Computed values

Compound  Space group  System  Method  Remark  Result
W/o-ZrO2/W stack in short circuit ((001)-oriented Pca2_1 film, (110)-oriented metal)  -  8 cation planes thick, bcc W strained to fit the film, abrupt single-domain model, polarization counted from cubic fluorite, with 1 O added for each outermost cation at its top interface, polarized toward the top interface  r²SCAN+rVV10  not checked against measurements  out-of-plane zero-field polarization of the structure at the film center, relative to cubic fluorite 50.6 μC cm⁻²; D at the film center 50.0 μC cm⁻²; out-of-plane strain at the film centre with respect to bulk constrained to the same in-plane lattice 0.1 %; mean out-of-plane polar cation–anion off-centring in the bulk material 0.29 Å
rutile GeO2  P42/mnm  Al on Ge's site next to N on O's site, charge +1, spin 1/2, about C1 symmetry  r²SCAN on HSE06 geometries  this charge is never the stable one  spin population summed over all Al atoms 0.00 electrons; spin population summed over all Ge atoms 0.01 electrons; spin population summed over all N atoms 0.77 electrons; spin population summed over all O atoms 0.23 electrons
wz-ZnS with a cation-site Ca concentration of 33.3%  -  fully relaxed, single Zn32Ca16S48 SQS, single domain  HSE06  not checked against measurements  effective piezoelectric coefficient d33,f of a clamped film along c 18.10 pm/V
monoclinic HfO2(001) hydroxylated to 7.6 bridged OH groups/nm²  -  F atom (in C4HF6; bonded to C, and to Hf of the surface) of reacted hexafluorobutadiene (turned into C4HF6 (with H from the slab, on Hf and O)), adsorbed at a surface density of 0.95 × 10¹⁴ per cm²  PBEsol ΔSCF on r²SCAN+rVV10 geometries  its lab check passed, but had no case like this; other products may be lower  F 1s core-level binding energy (CLBE, from the surface's pre-adsorption vacuum level, aligned to one measured peak) 691.96 eV
CH3N(CH2)CH3 adsorbed on Al/Ru-terminated RuAl(110)  -  -  RPBE//rev-vdW-DF2  the same calculation in rev-vdW-DF2 missed its lab check  reaction energy to form it from the gases CH4, NH3 and H2 3.53 eV
SiMe3Cl adsorbed on GaN(10-10), with one F on each top Ga and one H on each top N  -  adsorbed as the whole molecule, 1.01 per square nanometre  rev-vdW-DF2//r²SCAN+rVV10  not checked against measurements; at best metastable, as a reacted form is lower in r2SCAN+rVV10  adsorption energy E_ads (negative = exothermic) -0.55 eV
dititanium nitride  P42/mnm, #136  solute Cr atoms, Δμ_i ≤ 0 and vacancy E_f ≥ 0 as the only bounds on the rich limits, no limits from other compounds  optB86b-vdW on r²SCAN geometries  the same calculation in r2SCAN missed its lab check  activation energy for Ti-vacancy-mediated diffusion at equilibrium under Ti-rich conditions, referenced to the most stable site 6.29 eV; equilibrium activation energy for diffusion by the Ti vacancy mechanism, relative to its most stable site (N-rich limit) 4.12 eV
TaH3(CH3O)2 + SiH4 → TaH4(CH3O) + SiH3OCH3 TS (ligand exchange, gas phase)  -  on the singlet surface  ωB97X-D3(BJ)  -  modulus of the imaginary frequency ω‡ 300 cm-1; additional inter-reactant Ta–Si bond distance 3.04 Å; MBO(Ta–Si) for the additional bond between reactants 1 and 2 0.18; q_Hirshfeld (first reactant fragment) 0.09 e
an O vacancy near the interface of amorphous Y2O3 on amorphous SiO2  -  1.3 Å into the amorphous Y2O3 from interface 1, at a site bonded to 4 Y  HISS  one site in one model; shallow levels aren't counted; a lower structure may be missing  equilibrium charge state for E_F = E_VBM of a-Y2O3 2 e; q at E_F = E_CBM of amorphous Y2O3 0.00 e
wurtzite AlN  P63mc  Sc on Al's site next to Si on Al's site, charge 0, spin 1/2, about C1 symmetry, nucleus: Al with 4 N at 1.90 to 1.94 Å, 2.94 Å from the atom with the most spin  PBEsol on HSE06 geometries  the isotropic part lacks core polarization  ²⁷Al isotropic hyperfine coupling constant 46.1 MHz; ²⁷Al anisotropic hyperfine constant b (A∥ = a + 2b) 9.31 MHz
boron nitride  F-43m, #216  Mg_B–Mg_B complex, charge -1, spin 1/2, about C2v symmetry, nucleus: B with 4 N at 1.46 to 1.60 Å, 1.46 Å from the atom with the most spin, mean of 2 alike  r²SCAN on HSE06 geometries  in a test radical the isotropic part was over 25% off the all-electron value  ¹¹B isotropic HFCC -19.9 MHz; ¹¹B anisotropic hyperfine constant b (A∥ = a + 2b) 1.83 MHz
second intermediate in the aqueous cleavage of the Ge-O bond of Ge(GeH3)2(OH)-OGeH3 (a cluster model of germanium's native oxide) by H3PO4  -  3 further explicit waters, etchant at 1 mol/L, associative path; at this point: adduct  B3LYP-D4/C-PCM  -  germanium–oxygen separation along the bond to the leaving group 2.010 Å